Calculated properties

Task: estimate the PBEsol ΔSCF on r2SCAN+rVV10 geometries result for a surface W atom (bonded to 10 W, and to C of the adsorbate; 0.1 Å above the adsorbate-free surface's top heavy atom; one of 3 alike) beside the adsorbed product of the step Co(C5H5)(CO)* → Co(C5H5)* + CO* (earlier: CoCp(CO)2 dissociates at its bond to CO) on clean W(110) (surface coverage 0.88 nm⁻²) (remark: its lab check passed, but had no case like this; the product may have lower forms).
Answer: core-level W 4f7/2 binding energy (from the Fermi level, calibrated to one measured line) 31.20 eV and core-level W 4f7/2 binding-energy shift (relative to the substrate's own line) -0.19 eV